Within r2SCAN, orthorhombic La2O5Zr (Pnma, orthorhombic) is found to have an enthalpy of formation of -3.71 eV atom⁻¹.
TiNiIr2 (P4/mmm) was studied in r2SCAN, where its volume equals 13.4 Å³/atom.
cubic Al7Cr (Fm-3m, cubic) was studied in r2SCAN, where its net magnetic moment μ equals 0.44 μB/atom.
Heusler Cu2InSm was studied in r2SCAN, where its bulk elastic modulus equals 91 GPa.
A15 AuZr3 was studied in r2SCAN, where its rigidity modulus equals 56 GPa and its E-modulus equals 146 GPa.
Within r2SCAN, orthorhombic ErGePt (Pnma, orthorhombic) is found to have a r2SCAN square-wire resistivity ρ (w = 8 nm, T = 300 K) of 36.2 micro-ohm cm.
Within r2SCAN+rVV10, rhombohedral AgSe2Sn (R-3m, rhombohedral) is found to have a direction-averaged CLTE at room temperature (full QHA with r2SCAN) of 21.7 ppm/°C, a fraction of the positive contribution to thermal expansion canceled by modes with negative Grüneisen parameters at room temperature (r2SCAN) of 0.00 % and a Young's modulus × (r2SCAN+vdW average linear CTE at room temperature)² of 27.5 J/(m³ K²).
the monoclinic Al2O9Y4(20-1) surface was studied in r2SCAN, where its IP equals 5.39 eV.
Within PBEsol, trigonal In2N2NbTi3 (P3m1, trigonal) is found to have a rigidity modulus of 91 GPa and an E-modulus of 229 GPa.
Within r2SCAN, MgCdTe2 (R3m) is found to have a max. principal κL (300 K, BTE, r2SCAN) of 6.79 W/m·K.
monoclinic Ir2Mn (Cm, monoclinic) was studied in r2SCAN, where its bulk elastic modulus equals 252 GPa.
tetragonal GeO8Zr3 (I-42m, tetragonal) was studied in G0W0 from r2SCAN (with r2SCAN's spin-orbit coupling added), where its calculated minimum direct band gap (G0W0+SOC) equals 6.35 eV and its calculated G₀W₀+SOC gap difference Eg(direct) − Eg(fundamental) equals 0.20 eV.